DFT (PBE) run on tetragonal intermetallic W2AuAl5 (space group P4/mmm, tetragonal), +1.5% biaxial strain in the (001) plane finished: lattice parameter a = 3.953 angstrom, unit cell dimension c = 8.219 angstrom, D_calc = 9.044 g/cc, mean distance to the closest neighbouring atom = 2.795 angstrom, shortest Au–neighbor distance in the first coordination shell = 2.795 angstrom, first-shell Au bond distance (max.) = 2.822 angstrom